First-principles data

Ga2Y2Ge2N in No. 139 (under 2.5 GPa) was studied in DFT-LDA, where its density of states within about 0.2 eV of the Fermi level equals 0.403 states/eV per atom.